Computed values

| Compound | Case | Theory | Remark | Result |
|---|---|---|---|---|
| O vacancy close to the GaN(0001)/Al₂SiO₅ interface | 0.8 Å into the amorphous Al2SiO5 from interface 1, the Ga face, (0001), of GaN against Al2SiO5, total charge +2, reaction: H in the O vacancy + H on a nearby anion → the vacancy + H2 | r²SCAN + transition-state theory with a kT/h prefactor | one path at one site in one model; the reactants have a lower arrangement; not checked against measurements | log10 of the ZPE-corrected forward rate constant in s⁻¹ at 125 °C -1.3; log10 of the ZPE-corrected forward rate constant in s⁻¹ at 400 °C 4.7 |
| interstitial hydrogen close to the interface of o-Hf₀.₅Zr₀.₅O₂(100) with amorphous SiO₂ | 6.4 Å into the amorphous SiO2 from interface 1, bonded to 1 O at charge +1, bonded to 1 Si at charge -1, Fermi level at the VBM of orthorhombic Hf0.5Zr0.5O2, against H2 molecules | DFT-HSE06 | one site in one model; not checked against measurements | ΔH_f (q = +1) -2.47 eV |
| hydrolytic cleavage of the scandium–nitrogen bond of the ScN model compound Sc(OH)F(H₂O)-NHSc(OH)₂(H₂O) by H₃O⁺ in aqueous acid | with 3 extra water molecules treated explicitly, 1 mol L⁻¹ etchant, via hydrolysis | ωB97M-V/C-PCM//B3LYP-D4 | this method missed its lab check; the metal has fewer neighbors than in many solids, so may react far more easily than its film; the metal may hold too few waters; ωB97M-V's barriers on metals are below measured ones; forms with a further bridge, which can be much lower, were left out | activation free energy at 25 °C (largest rise from the reactants or any earlier minimum) 59.6 kJ/mol; log10(k_Eyring/s⁻¹) per bond at 25 °C with 1 mol/L etchant 2.4 |
| P42/nmc-phase ZrO₂ whose cation sites are 6.25% La and whose anion sites are 3.12% Cl | zero stress, one Zr₃₀La₂O₆₂Cl₂ special quasirandom structure (SQS) | DFT (LDA) | not checked against measurements; the tetragonal cell is distorted, and is tetragonal only on average | mean optical dielectric constant 5.51 |